Simulation summary

Q: What does HSE give for SrLaMgFeO5 (No. 99)?
A: The theoretical least direct gap is 3.74 eV, the density is 5.40 g/cm³ and the energy above competing phases is 76 meV/atom.

Task: estimate the r²SCAN result for Ni9Pt28 (No. 148).
Answer: density 18.72 g/cm³, energy above competing phases 125 meV/atom, cohesive energy 5.41 eV/atom and states at Fermi level 1.23 per eV per atom

Q: What does a learned potential, on slabs that it relaxed and DFT didn't give for BaMo3(OH)S3 (P21/m)?
A: The mean surface energy of the equilibrium shape, from slabs that a learned potential relaxed and DFT didn't is 0.45 J/m², the share of the equilibrium shape on its main form of face, from slabs that a learned potential relaxed and DFT didn't is 35 %, the flatness of the equilibrium shape, from slabs that a learned potential relaxed and DFT didn't is 1.15, the elongation of the equilibrium shape, from slabs that a learned potential relaxed and DFT didn't is 3.36 and the sphericity of the equilibrium shape, from slabs that a learned potential relaxed and DFT didn't is 0.75.

Q: What does r2SCANh give for Cu5InSi2Se8 (No. 5)?
A: The theoretical band gap is 1.11 eV.